Computed values

Within DFT-r2SCAN, a neutral missing Au atom (v_Au) (site 3 of 3) in Au4Y3 [R-3, No. 148] (28-atom cell, Au-rich) is found to have an E_f of 1.90 eV.
Within PBE+D3(BJ), a neutral W self-interstitial (W_i) in ordered W0.5Mo0.5Se2 [P-6m2, No. 187] (24-atom cell, from the pure elements) is found to have an E_f of 4.08 eV.
A neutral missing Zn atom (v_Zn) (site 4 of 4) in ordered ZnTe0.25Se0.75 [R3m, No. 160] (32-atom cell, from the pure elements) was studied in DFT-r2SCAN (remark: doubtful: it includes the strain energy of another functional's geometry), where its E_f equals 2.78 eV.
A neutral missing N atom (v_N) in CuAu-ordered Ga0.5Al0.5N (32-atom cell, from the pure elements) was studied in AM05 (remark: doubtful: it includes the strain energy of another functional's geometry), where its E_f equals 4.98 eV.
Neutral H in an interstitial position (H_i) in EuBaSi4 [P-3m1, No. 164] (24-atom cell, from the pure elements) was studied in DFT-PBE, where its E_f equals 0.12 eV.
A neutral missing Ga atom (v_Ga) (next to 1 Ga and 3 Se) in a sheet of ordered GaTe0.5Se0.5 (36-atom cell, from the pure elements) was studied in DFT-PBEsol (remark: doubtful), where its E_f equals 1.93 eV.
A neutral In-on-Ga antisite (site 1 of 2) in In2Ga2AlP5 [Cm] (30-atom cell, from the pure elements) was studied in SevenNet-0 (machine-learned potential), where its E_f equals 0.39 eV.
Within DFT-r2SCAN, neutral Cu in an interstitial position (Cu_i) in ordered Sn0.5Ge0.5 [P3m1, No. 156] (24-atom cell, Ge-rich) (remark: doubtful: it includes the strain energy of another functional's geometry) is found to have an E_f of 1.59 eV.
Within DFT-PBE, a neutral missing Al atom (v_Al) (site 6 of 6) in ordered TaW0.5Mo0.5Al6 [Pmmm, No. 47] (32-atom cell, from the pure elements) (remark: doubtful: it includes the strain energy of another functional's geometry) is found to have an E_f of 1.09 eV.
Within SevenNet-l3i5 (machine-learned potential), a neutral Ti self-interstitial (Ti_i) in ordered Hf0.5Ti0.5S0.5Se1.5 [P3m1, No. 156] (24-atom cell, from the pure elements) (remark: doubtful: it includes the strain energy of another functional's geometry) is found to have an E_f of -1.63 eV.
Within DFT (LDA), a neutral missing Si atom (v_Si) (site 6 of 8) in GeSi8C3 [P3m1, No. 156] (36-atom cell, from the pure elements) (remark: doubtful: it includes the strain energy of another functional's geometry) is found to have an E_f of -1.05 eV.
Within SevenNet-0 (machine-learned potential), a neutral Al vacancy in RuAl2 [Fddd] (24-atom cell, Ru-rich) is found to have an E_f of 0.51 eV.
A neutral O self-interstitial (O_i) in antifluorite Li2O (48-atom cell, Li-rich) was studied in SevenNet-l3i5+D3(BJ) (machine-learned potential), where its E_f equals 7.59 eV.
Within PET-OMat-S (machine-learned potential), neutral antisite In on the Ga sublattice (In_Ga) (site 1 of 2) in AlGaInN3 [Cm, No. 8] (36-atom cell, from the pure elements) is found to have an E_f of 1.16 eV.
Within PET-OMat-S (machine-learned potential), a neutral Ge-on-Si antisite (next to 4 Ge, 3 Nb, 1 Si and 2 W) in NbWGeSi3 [Pm] (24-atom cell, from the pure elements) is found to have an E_f of 0.45 eV.
Neutral antisite Mg on the Mo sublattice (Mg_Mo) in MoMgSr2O6 [I4/m, No. 87] (40-atom cell, from the pure elements) was studied in DFT (LDA) (remark: doubtful: it includes the strain energy of another functional's geometry), where its E_f equals 8.79 eV.